Simulation summary

| crystal | system | method | remark | equilibrium charge state for E_F = E_VBM of 4H-SiC [e] | defect charge state with the Fermi level at the conduction band edge of 4H-SiC [e] |
|---|---|---|---|---|---|
| O vacancy near the SiO₂/4H-SiC interface on the polar basal-plane faces | 5.0 Å into the amorphous SiO2 from interface 1, the Si face, (0001), of 4H-SiC against SiO2 | HISS | one site in one model; shallow levels aren't counted | 2 | 0.00 |